Calculated properties

formula & method & elastic constant C33 [GPa] & elastic constant C44 [GPa] & elastic constant C66 [GPa] \\
\hline
dhcp La & vdW-DF2 & 50.6 & 12.7 & 12.9 \\